According to ωB97M-V//ωB97X-D3(BJ), the gas-phase reaction AuCl(N2)⁻ (weakly bound complex) → Au(N2) + Cl⁻ (remark: not checked against measurements; a ligand is only loosely held, with no true bond) has a ΔE_diss(0 K) of 1.45 eV.
According to r²SCAN+rVV10, C2H2 adsorbed on amorphous Al2O3 with 7.2 OH per nm² (coverage 0.90 per nm², reacted: C2H3O (with OH from the surface, on Al)) (remark: not checked against measurements; one small patch, and a learned potential made the glass; the surface is metastable, as it has a lower form; other products may be lower) has an adsorption energy of the reacted state relative to the gas-phase molecule (negative if exothermic) of -0.80 eV.
According to rev-vdW-DF2, cyclo[CCCHCHCH] adsorbed on Co/Si-terminated CoSi(100) precovered with 16.2 Si per nm² (1.17 nm² cell) (remark: this method missed its lab check on clean surfaces; the surface itself rearranges; the layer rearranges into a lower form than its reference; the layer is metastable) has a formation energy w.r.t. CH4(g) + H2(g) of 4.96 eV and a change in adsorption energy relative to the clean surface (positive = weaker binding) of -1.17 eV.
At the rev-vdW-DF2 level, *CH3C(C)C(CH2)CH2 → *CH2CCH2 + *CH3CC on the Al-terminated (100) facet of RuAl (remark: not checked against measurements) shows a reaction energy E_rxn, non-interacting separate adsorbates of 0.56 eV.
At the HSE06 level, Br on Se's site in As2Se3 (space group C2/m) (on the 4i site with 3 As neighbours at a mean 2.62 Å) shows a nearest-neighbour distance dNN of Br (neighbour: As), charge +1 of 2.68 Å, an off-center distance of the Br dopant, charge state +1 of 0.06 Å, a nearest-neighbour distance dNN of Br (neighbour: As), charge -1 of 2.55 Å and an off-center distance of the Br dopant, charge state -1 of 0.45 Å.
At the RPBE//rev-vdW-DF2 level, an adlayer of HfCp on Hf/N-terminated HfN(100) (1.03 nm² cell) (remark: not checked against measurements; the program warned about an electronic state) shows an E_form per adsorbate (mean, 4.9 nm⁻², reference states Hf(s), CH4(g), H2(g)) of 6.53 eV.
At the r²SCAN+rVV10//rev-vdW-DF2 level, the reaction Si(CH3)(OCH(CH2N(CH3)2)(CH3))* → dmap* + SiCH3* on Cu(111) (dmap: 1-dimethylamino-2-propoxide) (remark: the same calculation in rev-vdW-DF2 missed its lab check) shows a forward barrier Ea,fwd, referenced to the adsorbed reactant of 1.21 eV.
According to r²SCAN with half a core hole, an O atom (neighbours In at 2.07 Å (which has 6 O), Zn at 2.15 Å (5 O), In at 2.23 Å (6 O), In at 2.34 Å (6 O)) in amorphous In-Ga-Zn oxide (In:Ga:Zn = 5:1:3) (defect-free, quenched sample 2, 1 eV broadening, energy scale calibrated to ZnO's measured peak) (remark: such values missed their lab check; a learned potential made the glass) has a photon energy at which the O K-edge absorption cross section first reaches 0.25 Mb of 531.08 eV, an E_centroid (O K-edge XAS, 528–548 eV) of 538.04 eV, an O K-edge XAS peak position (1st of 3 peaks) of 532.7 eV, an O K-edge photoabsorption peak location (no. 2 of 3) of 536.4 eV and an O K-edge XANES peak position (peak 3 of 3) of 538.6 eV.
At the PBEsol level, a 2-atom Mo cluster on bare TiN(100) (lowest form found, unreacted with the surface) (remark: the same calculation in r2SCAN+rVV10 missed its lab check) shows an energy released per atom when isolated adatoms aggregate into the cluster (positive if exothermic) of 1.42 eV, a reaction energy for cluster(N) → cluster(N−1) + isolated adatom, all adsorbed of 2.85 eV, an energy per atom relative to the bulk metal of 2.80 eV and a cluster binding energy per atom with respect to atoms in vacuum (> 0 if bound) of 4.32 eV.
At the r²SCAN+rVV10 level, the reaction Si-O + H2 → Si-H + H-O of one molecule with one Si-O bond in BPSG with an atomic ratio B:P:Si = 3:2:14 (modeled as Si28B6P4O75) (mean over 3 typical bonds) (remark: barely checked against measurements; the glass is a bond-switching model; probably about 0.2 eV too low, to judge by coupled cluster on molecules; at some sites a higher saddle may lie on the way) shows a saddle-point energy (isolated molecule + pristine glass taken as zero) of 2.65 eV and an activation energy relative to the molecule's lowest-energy state next to the bond of 2.58 eV.
At the r²SCAN+rVV10 level, polar orthorhombic (Pca21) HfO2 with Ce on 12.5% of the cation sites, with the dopants filling adjacent cation planes in turn, normal to the polar phase's b axis (stress-free, Hf28Ce4O64 cell, uniform polarization reversal with the polar and spacer layers swapping roles) (remark: not checked against measurements; another path to the same state is lower) shows an activation barrier for ferroelectric switching of 72.0 meV per formula unit.
At the LAK on r²SCAN geometries level, an O atom (neighbours Zn at 1.98 Å (which has 5 O), Zn at 2.02 Å (4 O), In at 2.14 Å (5 O); 2.31 Å from the defect) at interstitial H (charge 0; as H on metal; nearest metals Zn at 1.7 Å, Zn at 2.4 Å, In at 2.8 Å, In at 3.1 Å and Zn at 3.2 Å) in amorphous In-Zn oxide (In:Zn = 2:1) (remark: a learned potential made the glass; the structure isn't a minimum in HSE06; this form is never the stable one in HSE06) shows a spin-up minus spin-down s-electron count in the atomic PAW sphere of 0.007 electrons and a spin-up minus spin-down p occupancy of the atom's PAW sphere of 0.153 electrons.
According to r²SCAN ΔSCF, an O atom (neighbours Ga at 1.81 Å (which has 4 O), Zn at 1.87 Å (3 O), Zn at 1.98 Å (4 O)) in InGaZnO4 in a low-density amorphous state at 5.24 g/cm³ (defect-free, quenched sample 6) (remark: not checked against measurements; a learned potential made the glass) has an O 1s binding energy relative to the average for oxygen in the defect-free film of 0.26 eV.
At the r²SCAN level, Zr–Al vacancy pair in hexagonal Al3 Zr4 (space group P6/mmm, no. 191) (remark: this method missed its lab check on diffusion in compounds; uses lower magnetic states in which it wasn't relaxed) shows an effective formation energy at 300 °C and exact stoichiometry of 4.18 eV.
According to PBE0-D3(BJ)//ωB97X-D3(BJ), the gas-phase dissociative ionization e⁻ + Hf(NMe2)(OEt) → Hf(OEt) + NMe2⁺ + 2 e⁻ (remark: not checked against measurements; a ground state's spin is unsure; the ion is taken intact, though it has a lower isomer) has a thermodynamic threshold energy at 0 K of 12.45 eV.
According to RPBE, the coherent Cu/TaC(100) film-substrate system, with Cu strained to the bare substrate (remark: the same calculation in r2SCAN+rVV10 missed its lab check on wetting) has a ΔE per atom for adding monolayer 1 from unstrained bulk metal (< 0 for wetting) of 0.60 eV, an energy change per atom on transferring metal from its unstrained bulk to monolayer 2 of -0.17 eV, an energy change per atom on transferring metal from its unstrained bulk to monolayer 3 of 0.07 eV, a formation energy of the first monolayer per unit area, from the bulk metal and the bare substrate of 0.97 J/m^2 and an adsorption energy per atom of the first monolayer, free-atom reference (positive = exothermic) of 2.44 eV.
At the r²SCAN+rVV10 level, wurtzite AlN with Sc on 4.17% of the cation sites (stress-free, one quasi-random Al46Sc2N48 cell) shows a mean basal-plane Born effective charge of Al (⊥ c) of 2.54 e, a mean Z*33 of Al (3 ∥ c) of 2.69 e, a mean basal-plane Born effective charge of Sc (⊥ c) of 2.94 e, a mean Z*33 of Sc (3 ∥ c) of 3.14 e, a mean basal-plane Born effective charge of N (⊥ c) of -2.56 e and a mean Z*33 of N (3 ∥ c) of -2.71 e.
At the rev-vdW-DF2 level, Si-terminated CoSi2(111) with additional Si adatoms on top (1.12 nm² cell) (remark: lies above a mixture of thinner and denser layers in rev-vdW-DF2) shows a surface work function at 10.8 adsorbates/nm² of 5.03 eV, a q_Bader per adsorbate (average, 10.8 nm⁻²) of 0.08 e, a surface work function at 13.5 adsorbates/nm² of 5.05 eV and a q_Bader per adsorbate (average, 13.5 nm⁻²) of 0.06 e.
According to HSE06 on r²SCAN geometries, an In atom (bonded to 6 O; to 5 O without the defect; 2.59 Å from the defect) at an O vacancy (charge +2; the missing O was bonded to 2 In and 2 Zn; nearest metals Zn at 2.3 Å, In at 2.4 Å, Zn at 2.5 Å, In at 2.6 Å and Zn at 3.0 Å) in amorphous In-Ga-Zn-O (In:Ga:Zn = 5:1:6) (remark: such values missed their lab check, which had only other elements; a learned potential made the glass; the sign means little, as η is near 1) has a C_Q (e²qQ/h) of ¹¹⁵In of 264 MHz.
At the ωB97M-V//ωB97X-D3(BJ) level, gas-phase fragmentation of the SiHBr2I⁻ anion to SiBr2I⁻ and atomic hydrogen (remark: not checked against measurements) shows a ΔE_diss(0 K) of 1.58 eV.
At the HSE06 level, Pca2₁ HfO2 with Gd on 12.5% and Ta on 12.5% of the cation sites (stress-free, one quasi-random Hf24Gd4Ta4O64 cell) shows a mean static relative permittivity at constant strain of 23.4, a κ along the long axis a (static, fixed strain) of 20.0, a strain-clamped static dielectric constant εbb of 25.7 and a polar-axis (c) static dielectric constant, strain-clamped of 24.6.
At the HSE06 on r²SCAN+rVV10 geometries level, polar orthorhombic (Pca21) HfO2 with Si on 6.25% of the cation sites (clamped to the polar phase's (111) plane at -2% biaxial strain, in its own lowest orientation, one quasi-random Hf30Si2O64 cell) (remark: not checked against measurements) shows a highest occupied state relative to that of the polar Pca2_1 film (anion alignment) of -0.01 eV and a CBO with respect to the polar Pca21 film, aligned at the anions of 0.00 eV.
According to r²SCAN, an O atom (bonded to 3 Ga at 1.80 to 1.95 Å) in amorphous In-Ga oxide (In:Ga = 1:5) (defect-free, quenched sample 2) (remark: such values missed their lab check; a learned potential made the glass) has a ¹⁷O quadrupole coupling constant (C_Q) of 4.80 MHz and a quadrupole asymmetry parameter η of 0.21.
According to LAK + Boltzmann transport with a constant mean free path, hexagonal Mo1 P1 Zr1 (space group P-62m, no. 189) (r2SCAN structure) (remark: not checked against measurements) has a transverse Lorentz-force magnetoresistance Δρ/ρ (mean over three axes, B × MFP = 100 T nm) of 3.1 %, a transverse Lorentz-force magnetoresistance Δρ/ρ (mean over three axes, B × MFP = 1000 T nm) of 75 %, an orbital Δρ∥/ρ0 averaged over three axes at Bℓ = 100 T·nm of 1.8 % and an orbital Δρ∥/ρ0 averaged over three axes at Bℓ = 1000 T·nm of 34 %.